Simulation summary

amorphous InGaZnO4, Ga atom (bonded to 4 O at 1.79 to 1.96 Å), defect-free, quenched sample 4 | r2SCAN with semicore states (remark: such values missed their lab check; a learned potential made the glass) | nuclear quadrupole coupling constant C_Q of ⁷¹Ga 28.1 MHz